First-principles data

* Ag1 Cl2 Li1(10-10) (R-3m), 8.6 Å film: revTPSS (remark: doubtful: it includes the strain energy of another functional's geometry) surface energy per unit area 0.22 J/m^2